Computed values

With r2SCAN meta-GGA, we obtain for DyNiGe2 (Immm, orthorhombic) an avg. Bader charge (Dy) of 1.58 e, an avg. Bader charge (Ni) of -0.55 e and an avg. Bader charge (Ge) of -0.51 e.
Calculations on Bi2Se (P-3m1, trigonal) with r²SCAN+rVV10 yield an avg. Bader charge (Bi) of 0.40 e and an avg. Bader charge (Se) of -0.80 e.
Calculations on FeZnGe (Pmmm, orthorhombic) with r2SCAN meta-GGA yield an avg. Bader charge (Fe) of 0.08 e, an avg. Bader charge (Zn) of 0.16 e and an avg. Bader charge (Ge) of -0.24 e.
With r²SCAN+rVV10, we obtain for Pb3Ga2I8 (C2/m, monoclinic) an avg. Bader charge (Pb) of 0.99 e, an avg. Bader charge (Ga) of 0.60 e and an avg. Bader charge (I) of -0.52 e.
Calculations on Ca2Pd3AuSb4 (P-4m2, tetragonal) with r2SCAN meta-GGA yield an avg. Bader charge (Ca) of 1.47 e, an avg. Bader charge (Pd) of -0.70 e, an avg. Bader charge (Au) of -0.72 e and an avg. Bader charge (Sb) of -0.03 e.
With r2SCAN meta-GGA, we obtain for Ag2Mn2AlS6 (C2/m, monoclinic) an avg. Bader charge (Ag) of 0.54 e, an avg. Bader charge (Mn) of 1.35 e, an avg. Bader charge (Al) of 2.36 e and an avg. Bader charge (S) of -1.02 e.
Calculations on Pt6Ag5 (C2/m, monoclinic) with r2SCAN meta-GGA yield an avg. Bader charge (Pt) of -0.18 e and an avg. Bader charge (Ag) of 0.22 e.
Calculations on Am(NO3)(SO4)·3H2O (P2_1/m, monoclinic) with r²SCAN+rVV10 yield an avg. Bader charge (N) of 0.90 e, an avg. Bader charge (H) of 0.64 e, an avg. Bader charge (Am) of 2.29 e, an avg. Bader charge (S) of 4.08 e and an avg. Bader charge (O) of -1.11 e.